the aqueous cleavage of the Si-Si bond of SiH2(SiH3)-SiH3 (a cluster model of silicon) by water (helped by NH3), 3 further explicit waters, etchant at 1 mol/L, associative path
functional: ωB97M-V/SMD//B3LYP-D4
remark: this method missed its lab check
Gibbs free energy change from the separated reactants to the product complex at 25 °C: -39.9 kJ mol⁻¹

the aqueous cleavage of the Si-O bond of Si(OH)2F-OSi(OH)3 (a cluster model of SiO2) by water (helped by NH3), 3 further explicit waters, etchant at 1 mol/L, associative path
functional: r2SCAN-D4/SMD//B3LYP-D4
remark: this method missed its lab check
Gibbs free energy change from the separated reactants to the product complex at 25 °C: 2.1 kJ mol⁻¹